wurtzite GaN with 50% In on the cation sublattice, stress-free, one quasi-random Ga24In24N48 cell, uniform polarization reversal through the layered hexagonal structure
functional: r²SCAN+rVV10
remark: this method missed its lab check; real films switch at far lower fields
E_c (intrinsic, max. path slope, forward): 33.2 MV/cm
intrinsic coercive field from the maximum slope of the switching path, backward: 33.1 MV/cm

HfO2:Lu (Pca2₁, 6.25% cation-site substitution, 1.56% of O sites vacant for charge balance), stress-free, one quasi-random Hf30Lu2O63 cell, uniform polarization reversal with the polar and spacer layers swapping roles
functional: LDA
remark: the same calculation in r2SCAN+rVV10 missed its lab check; another path to the same state is lower; real films switch at far lower fields
E_c (intrinsic, max. path slope, forward): 21.9 MV/cm
intrinsic coercive field from the maximum slope of the switching path, backward: 18.2 MV/cm